crystal, system, method, shortest Sc-Sc distance [Å], shortest Sc-Mo distance [Å], Bader charge of the Sc solute [e], "expansion normal to the boundary, relative to the clean one [Å]"
Sc-decorated Σ13(431)/[-111] STGB in bcc-Mo, "replacing Mo, 3.95 solute atoms per nm²", r2SCAN, 2.73, 2.84, 1.35, 0.09